Calculated properties

Within r2SCAN with HSE06 band edges, S on the N site (S_N) in beta-lithium boronitride (4e site (0.49, 0.2, 0.13)) is found to have an E(+/0) - E_VBM of 3.18 eV, an E_CBM - E(+/0) of 1.52 eV, an E(0/−) - E_VBM of 3.51 eV and an E_CBM - E(0/−) of 1.19 eV.